| formula | space group | theory | lattice constant a [Å] | lattice constant c [Å] | density [g/cm³] | mean distance to the nearest neighbour [Å] | shortest distance from Nb to its first shell of neighbours [Å] | longest distance from Nb to its first shell of neighbours [Å] | expt. |
|---|---|---|---|---|---|---|---|---|---|
| tetragonal potassium niobium oxide (KNbO$_{3}$) | P4mm | DFT-r2SCAN | 3.976 | 4.105 | 4.606 | 2.092 | 1.845 | 2.260 | a = 3.997 Å (tetragonal perovskite); KNbO3 (Amm2): density 4.59 g/cm³ (298 K) |